HSE06 on r2SCAN+rVV10 geometries predicts that polar orthorhombic (Pca21) ZrO₂ with Mg on 6.25% of the cation sites and compensating vacancies on 3.12% of the O sites (clamped to the polar phase's (001) plane at +2% biaxial strain, in its own lowest orientation, one quasi-random Zr30Mg2O62 cell) (remark: not checked against measurements) has an energy relative to the polar Pca21 film of -16.5 meV per formula unit.
DFT (LDA) predicts that polar orthorhombic (Pca21) ZrO₂ with La on 6.25% of the cation sites and compensating vacancies on 1.56% of the O sites (clamped to the polar phase's (111) plane at +2% biaxial strain, in its own lowest orientation, one quasi-random Zr30La2O63 cell) (remark: not checked against measurements) has an energy relative to the polar Pca21 film of 0.0 meV per formula unit.
HSE06 on r2SCAN+rVV10 geometries predicts that tetragonal (P42/nmc) Hf0.5Zr0.5O2 with Gd on 12.5% of the cation sites and compensating vacancies on 3.12% of the O sites (clamped to the polar phase's (001) plane at 0% biaxial strain, in its own lowest orientation, one quasi-random Hf14Zr14Gd4O62 cell) (remark: the same calculation in r2SCAN+rVV10 missed its lab check; the tetragonal cell is distorted, and is tetragonal only on average) has an energy relative to the polar Pca21 film of -2.4 meV per formula unit.
DFT-r2SCAN predicts that vacancy-compensated Sr-doped Hf₀.₅Zr₀.₅O₂ in the antipolar Pbca structure, 6.25% Sr on cation sites, 3.12% V_O on O sites (clamped to the polar phase's (001) plane at -2% biaxial strain, in its own lowest orientation, one quasi-random Hf15Zr15Sr2O62 cell) (remark: not checked against measurements) has an energy relative to the polar Pca21 film of -48.7 meV per formula unit.
DFT-PBEsol predicts that HfO₂:Y (6.25 cat%) in the monoclinic P21/c phase with compensating V_O on 1.56% of sites (clamped to the polar phase's (111) plane at +3% biaxial strain, in its own lowest orientation, one quasi-random Hf30Y2O63 cell) (remark: not checked against measurements) has an energy relative to the polar Pca21 film of -49.8 meV per formula unit.
HSE06 on r2SCAN+rVV10 geometries predicts that vacancy-compensated N-doped HfO₂ (monoclinic, P21/c) with 3.12% N on anion sites and 1.56% vacancies on O sites (clamped to the polar phase's (111) plane at 0% biaxial strain, in its own lowest orientation, Hf32O61N2 cell) (remark: not checked against measurements; the monoclinic phase is strongly distorted) has an energy relative to the polar Pca21 film of 7.1 meV per formula unit.
DFT-r2SCAN gives tetragonal (P42/nmc) ZrO2 with Ti on 12.5% of the cation sites (clamped to the polar phase's (001) plane at 0% biaxial strain, in its own lowest orientation, one quasi-random Zr28Ti4O64 cell) (remark: the same calculation in r2SCAN+rVV10 missed its lab check; the tetragonal cell has distorted in this method) an energy relative to the polar Pca21 film of 5.7 meV per formula unit.
r2SCAN+rVV10 predicts that HfO₂:Ce (12.5 cat%) in the monoclinic P21/c phase (clamped to the polar phase's (001) plane at +2% biaxial strain, in its own lowest orientation, one quasi-random Hf28Ce4O64 cell) (remark: not checked against measurements) has an energy relative to the polar Pca21 film of -47.4 meV per formula unit.
DFT-r2SCAN predicts that antipolar o-HfO₂ (Pbca) with Sn substituted at 6.25% of the cation sites (clamped to the polar phase's (001) plane at +2% biaxial strain, in its own lowest orientation, one quasi-random Hf30Sn2O64 cell) (remark: not checked against measurements) has an energy relative to the polar Pca21 film of -10.7 meV per formula unit.
DFT (LDA) gives tetragonal (P42/nmc) ZrO2 with Lu on 6.25% of the cation sites and compensating vacancies on 1.56% of the O sites (clamped to the polar phase's (111) plane at -2% biaxial strain, in its own lowest orientation, one quasi-random Zr30Lu2O63 cell) (remark: the same calculation in r2SCAN+rVV10 missed its lab check) an energy relative to the polar Pca21 film of -33.5 meV per formula unit.
DFT-r2SCAN predicts that polar orthorhombic (Pca21) Hf₀.₅Zr₀.₅O₂ with Ba on 3.12% of the cation sites and compensating vacancies on 1.56% of the O sites (clamped to the polar phase's (001) plane at -2% biaxial strain, in its own lowest orientation, one quasi-random Zr16Hf15BaO63 cell) (remark: not checked against measurements) has an energy relative to the polar Pca21 film of -21.7 meV per formula unit.
HSE06 on r2SCAN+rVV10 geometries gives monoclinic (P21/c) ZrO2 with Ca on 6.25% of the cation sites and compensating vacancies on 3.12% of the O sites (clamped to the polar phase's (001) plane at +2% biaxial strain, in its own lowest orientation, one quasi-random Zr30Ca2O62 cell) (remark: not checked against measurements; the polar phase is strongly distorted) an energy relative to the polar Pca21 film of -81.7 meV per formula unit.
r2SCAN+rVV10 gives polar orthorhombic (Pca21) Hf0.5Zr0.5O2 with uncompensated vacancies on 3.12% of the O sites (clamped to the polar phase's (111) plane at 0% biaxial strain, in its own lowest orientation, one quasi-random Hf16Zr16O62 cell) (remark: not checked against measurements) an energy relative to the polar Pca21 film of 0.0 meV per formula unit.
r2SCAN+rVV10 predicts that ZrO₂:Ce (Pca2₁, Ce on 12.5% of cation sites) (clamped to the polar phase's (001) plane at +2% biaxial strain, in its own lowest orientation, one quasi-random Zr28Ce4O64 cell) (remark: not checked against measurements) has an energy relative to the polar Pca21 film of -11.9 meV per formula unit.
DFT (LDA) predicts that antipolar o-ZrO₂ (Pbca) with 3.12% anion-site N doping compensated by V_O on 1.56% of O sites (clamped to the polar phase's (111) plane at -2% biaxial strain, in its own lowest orientation, Zr32O61N2 cell) (remark: not checked against measurements) has an energy relative to the polar Pca21 film of -11.5 meV per formula unit.
DFT-r2SCAN gives Er-doped, O-deficient tetragonal Hf₀.₅Zr₀.₅O₂ (P42/nmc) with Er on 6.25% of cation sites and compensating vacancies on 1.56% of O sites (clamped to the polar phase's (001) plane at -2% biaxial strain, in its own lowest orientation, one quasi-random Hf15Zr15Er2O63 cell) (remark: the same calculation in r2SCAN+rVV10 missed its lab check) an energy relative to the polar Pca21 film of 17.1 meV per formula unit.
DFT (LDA) predicts that Hf₀.₅Zr₀.₅O₂:Be (3.12 cat%) in the monoclinic P21/c phase with compensating V_O on 1.56% of sites (clamped to the polar phase's (111) plane at +2% biaxial strain, in its own lowest orientation, one quasi-random Zr16Hf15BeO63 cell) (remark: not checked against measurements) has an energy relative to the polar Pca21 film of -28.0 meV per formula unit.
DFT-PBEsol gives La,Ta-codoped polar orthorhombic ZrO₂ (Pca2₁) with 6.25% La and 6.25% Ta on the cation sites (clamped to the polar phase's (001) plane at -2% biaxial strain, in its own lowest orientation, one quasi-random Zr28La2Ta2O64 cell) (remark: not checked against measurements) an energy relative to the polar Pca21 film of -21.2 meV per formula unit.
HSE06 on r2SCAN+rVV10 geometries predicts that polar orthorhombic (Pca21) HfO₂ with La on 6.25% of the cation sites and compensating vacancies on 1.56% of the O sites (clamped to the polar phase's (111) plane at -3% biaxial strain, in its own lowest orientation, one quasi-random Hf30La2O63 cell) (remark: not checked against measurements) has an energy relative to the polar Pca21 film of -1.8 meV per formula unit.
HSE06 on r2SCAN+rVV10 geometries predicts that antipolar Pbca-Hf₀.₅Zr₀.₅O₂ with 1.56% O-site vacancies that are not charge-compensated (clamped to the polar phase's (111) plane at +2% biaxial strain, in its own lowest orientation, one quasi-random Hf16Zr16O63 cell) (remark: not checked against measurements) has an energy relative to the polar Pca21 film of -1.8 meV per formula unit.
r2SCAN+rVV10 predicts that Hf₀.₅Zr₀.₅O₂ in the orthorhombic Pbcn structure with 6.25% Al and 6.25% Ta substitution on the cation sublattice (clamped to the polar phase's (001) plane at 0% biaxial strain, in its own lowest orientation, one quasi-random Hf14Zr14Al2Ta2O64 cell) (remark: not checked against measurements) has an energy relative to the polar Pca21 film of 72.5 meV per formula unit.
DFT-r2SCAN gives vacancy-compensated Ga-doped ZrO₂ in the antipolar Pbca structure, 6.25% Ga on cation sites, 1.56% V_O on O sites (clamped to the polar phase's (001) plane at -2% biaxial strain, in its own lowest orientation, one quasi-random Zr30Ga2O63 cell) (remark: not checked against measurements) an energy relative to the polar Pca21 film of -16.1 meV per formula unit.
DFT (LDA) predicts that Sc-doped, O-deficient tetragonal HfO₂ (P42/nmc) with Sc on 6.25% of cation sites and compensating vacancies on 1.56% of O sites (clamped to the polar phase's (111) plane at 0% biaxial strain, in its own lowest orientation, one quasi-random Hf30Sc2O63 cell) (remark: the same calculation in r2SCAN+rVV10 missed its lab check; the tetragonal cell is distorted, and is tetragonal only on average) has an energy relative to the polar Pca21 film of 39.5 meV per formula unit.
DFT (LDA) predicts that polar orthorhombic (Pca21) HfO₂ with Ca on 6.25% of the cation sites and compensating vacancies on 3.12% of the O sites (clamped to the polar phase's (111) plane at -2% biaxial strain, in its own lowest orientation, one quasi-random Hf30Ca2O62 cell) (remark: not checked against measurements) has an energy relative to the polar Pca21 film of 0.0 meV per formula unit.